Calculated properties

formula	space group	case	experimental value	theory	remark	result
ordered PbS0.625Se0.375	P-1, no. 2	Bi_Se defect (site 1 of 2), 1 in every 6 substituted	-	HSE06 hybrid DFT	-	theoretical largest Eg near the Fermi energy 0.344 eV; theoretical HOMO-LUMO gap 0.000 eV
D024 TiPt3	P63/mmc	Re substituting for Pt (site 1 of 2), 1 in 24	-	HSE06 hybrid DFT	doubtful: the average over energy may be far from the value at the Fermi level itself, and can even change the other way	average DOS within approximately ±0.4 eV of the Fermi level 0.312 states/eV per atom
MgO	-	-	a = 4.213 Å (face-centred cubic)	HSE06 hybrid DFT	-	lattice parameter along the a axis 4.201 angstrom
W4Pt5Cu(110) slab	P4/mmm, no. 123	film thickness 7.7 Å	-	r²SCAN+SOC	-	average DOS within approximately ±0.2 eV of the Fermi level 0.679 states/eV per atom
HfGeO4	I41/a	Ir substituting for Ge, 25% Ir	-	r2SCAN meta-GGA	-	cell spin magnetic moment 1 Bohr magnetons; largest local magnetic moment (spin contribution) 0.530 Bohr magnetons
ScHfZn2	P4/mmm, no. 123	-	-	r²SCAN+SOC	-	average DOS within approximately ±0.2 eV of the Fermi level 0.702 states/eV per atom; ⟨vF⟩ 3.096 10⁵ m/s
Cs6Tl3Ti3Br16Cl2	Cm, no. 8	middle pair	-	r2SCAN meta-GGA	doubtful: the cells may be in different spin or electronic states, so their differences needn't come from the stated change	pair interaction energy (negative = attractive) 0.189 eV
YSi2	-	thin film exposing the (110) face, around 8 Å in thickness	-	HISS+SOC	-	average DOS within approximately ±0.2 eV of the Fermi level 0.356 states/eV per atom
wolframite-type MgWO4(001) slab	-	film thickness 4.9 Å	-	PET-OMat-S (machine-learned potential)	-	surface energy 0.99 J/m2
RuNi3Cu2	P3m1, no. 156	-	-	HISS	-	average DOS within approximately ±0.2 eV of the Fermi level 0.311 states/eV per atom; spin polarization near the Fermi level -25.86 %; largest local magnetic moment (spin contribution) 1.331 Bohr magnetons
ordered PdIn0.75Al0.25	R3, no. 146	Cd_In defect, 1 in every 12 substituted	-	r2SCAN meta-GGA	-	lattice parameter along the a axis 7.369 angstrom; unit-cell parameter c 8.703 angstrom; ⟨dNN⟩ (dopant site, 13-fold coordination) 2.963 angstrom; relative change in volume per atom -0.137 %
CdGaNO	Pca21	(110) surface, 8.9 Å film	-	SOGGA	-	VBM depth below vacuum 5.30 eV
GeSiN2O	Cc, no. 9	Ga_Si defect, x_Ga = 25%	-	DFT-LDA	-	cell spin magnetic moment 1 Bohr magnetons; largest local magnetic moment (spin contribution) 0.199 Bohr magnetons
Mg4ScZn5	P4/mmm, no. 123	neutral Zn_Sc defect, 40-atom cell, chemical potentials of the pure elements	-	HSE06 hybrid DFT	doubtful: it includes the strain energy of another functional's geometry	ΔEf 0.89 eV
RbHS	P21/m, no. 11	-	RbHS (R-3m): formation enthalpy -62.4 kcal/mol (298 K)	DFT (PBEsol)	-	E_form -0.79 eV atom⁻¹
WAs(110) slab	I41md, no. 109	film thickness 5.9 Å	-	r2SCAN meta-GGA	-	work function 4.49 eV
ordered Cd0.25Zn0.75S0.75Se0.25(010) slab	Cm, no. 8	film thickness 7.8 Å	-	DFT-LDA	-	VBM depth below vacuum 6.33 eV
La2Sb(100) slab	P4/nmm, no. 129	film thickness 9.2 Å	-	HSE06 hybrid DFT	-	average DOS within approximately ±0.2 eV of the Fermi level 0.923 states/eV per atom
triclinic NbS3	-	Cr_Nb defect (site 1 of 2), 1 in every 8 substituted	-	r2SCAN meta-GGA	-	cell spin magnetic moment 3 Bohr magnetons; largest local magnetic moment (spin contribution) 2.776 Bohr magnetons
Sc4AuZnGa2	R-3m	-	-	r²SCAN+D3(BJ)+SOC	-	average DOS within approximately ±0.4 eV of the Fermi level 0.598 states/eV per atom
Ni3CuSn3	Cm	(010) surface, 4.0 Å film	-	HSE06 hybrid DFT	doubtful: it includes the strain energy of another functional's geometry	surface energy 1.12 J/m2
MgV2P2O10	C2/m, no. 12	Cr_V defect, 1 in every 6 substituted	-	HSEsol	-	theoretical HOMO-LUMO gap 2.432 eV; cell spin magnetic moment 7 Bohr magnetons; largest local magnetic moment (spin contribution) 1.664 Bohr magnetons
Pd2NiTe2	Ibam	-	-	r2SCAN meta-GGA	-	average DOS within approximately ±0.2 eV of the Fermi level 0.579 states/eV per atom
Y2Ru3CoSi4	P-4m2, no. 115	-	-	r2SCAN meta-GGA	-	average DOS within approximately ±0.4 eV of the Fermi level 0.455 states/eV per atom
Sn3BiTe4	R-3m	(10-10) surface, 6.6 Å film	-	HSE06 hybrid DFT	doubtful: it includes the strain energy of another functional's geometry	surface energy 0.21 J/m2
GaSn2Sb(110) slab	I-42d, no. 122	film thickness 4.5 Å	-	DFT (PBEsol)	-	theoretical VBM–CBM gap 0.00 eV
Sr5Ga2(001) slab	C2/c, no. 15	film thickness 8.1 Å	-	optB88-vdW	-	average DOS within approximately ±0.2 eV of the Fermi level 1.231 states/eV per atom
Ti3Pt2PdZnIn2	Amm2, no. 38	neutral Zn_Ti defect (site 2 of 2), supercell of 27 atoms	-	r2SCAN meta-GGA	-	mean outward NN displacement Δr around the defect -0.002 angstrom; maximum atomic displacement in the host lattice 0.056 angstrom
MnCr2GeSe6	R3, no. 146	neutral Vac_Cr defect (site 2 of 2), 30-atom cell, chemical potentials of the pure elements	-	DFT (PBEsol)	-	ΔEf 1.04 eV
RuO2	P42/mnm	(110) surface, 15.8 Å film	-	r2SCAN meta-GGA	-	average distance from each atom to its closest neighbor 1.922 angstrom; film thickness t from the outermost nuclear positions 15.04 angstrom; minimum nearest-neighbour distance 1.858 angstrom
Fr2PoCl4Br2	I4/mmm, no. 139	neutral Vac_Br defect, 36-atom cell, chemical potentials of the pure elements	-	HSE06 hybrid DFT	doubtful: it includes the strain energy of another functional's geometry	ΔEf 1.75 eV
SrAg2Si2	I4/mmm, no. 139	-	-	r2SCAN meta-GGA	-	average DOS within approximately ±0.4 eV of the Fermi level 0.296 states/eV per atom